DFT-PBEsol run on HfSi2C3 in Pmm2, #25 finished: heat of formation = -0.05 eV per atom
DFT (LDA) run on Li3WO3F3 in R3 finished: one-third of the trace of the high-frequency dielectric tensor = 2.920, directionally averaged long-wavelength refractive index = 1.709, birefringence (ne − no) = -0.123
DFT-HSE06 run on GaAlPAs in R3m, #160 finished: minimum optical phonon frequency ω_min at the Γ point (imaginary modes negative) = 81.96 1/cm
DFT-PBEsol run on NiW3B4 in Cm, #8, strained +1.8% in shear between [100] and [010] finished: minimum optical phonon frequency ω_min at the Γ point (imaginary modes negative) = 86.32 1/cm
SG4 run on Mn2FeNi in Pmm2, #25, pressure: 2 GPa (remark: without LO-TO splitting) finished: highest-frequency Γ mode without LO–TO splitting = 341 1/cm
MACE-MPA-0 (machine-learned potential) run on LaIrAsO in P4/nmm (remark: without LO-TO splitting) finished: highest-frequency Γ mode without LO–TO splitting = 406 1/cm
HLE17 run on Sr6Bi3IBr2 in C2/m, #12, +3% (001) biaxial strain finished: calculated Eg^dir = 1.637 eV
r2SCAN+rVV10 run on Sc2NbZn in P4/mmm, #123 finished: DOS near EF (about ±0.2 eV) = 0.819 states/eV per atom, average Fermi velocity = 3.125 10⁵ m/s